With r²SCAN, we obtain for orthorhombic La2CuGa intermetallic (space group Pmmn, No. 59) a spectral width of the indefinite-permittivity range of 0.00 eV and an absorptive part ε2 of the interband dielectric function averaged from 800 to 2500 nm of 43.
Calculations on hexagonal LaSc5Al3 intermetallic (space group P6_3/mcm, No. 193) with r²SCAN yield a spectral width of the indefinite-permittivity range of 0.00 eV and an absorptive part ε2 of the interband dielectric function averaged from 800 to 2500 nm of 35.
Calculations on tetragonal Sr2Pd3Ge4Si (space group P-4m2, No. 115) with r²SCAN yield a spectral width of the indefinite-permittivity range of 0.00 eV and an absorptive part ε2 of the interband dielectric function averaged from 800 to 2500 nm of 40.
Calculations on orthorhombic Ca2Ir2Al intermetallic (space group Immm, No. 71) with r²SCAN yield a spectral width of the indefinite-permittivity range of 0.00 eV and an absorptive part ε2 of the interband dielectric function averaged from 800 to 2500 nm of 19.